{"formula": "In2S3", "sg": "R-3m", "case": "-1.5% biaxial strain in the (0001) plane", "xc": "r²SCAN+rVV10", "theoretical smallest direct gap [eV]": 1.351, "measured": "unstrained In2S3 (β, tetragonal, spinel type, I41/amd): smallest direct gap 2.03 eV"}
{"formula": "Ga3PAs2", "sg": "P3m1", "xc": "B3LYP", "theoretical smallest direct gap [eV]": 1.640}
{"formula": "Sn2Ge3SSe4", "sg": "Cm", "case": "+1% biaxial strain in the (001) plane", "xc": "LDA", "theoretical smallest direct gap [eV]": 0.184}
{"formula": "AlS", "case": "2D sheet", "xc": "HSE06@PBE", "theoretical smallest direct gap [eV]": 3.538}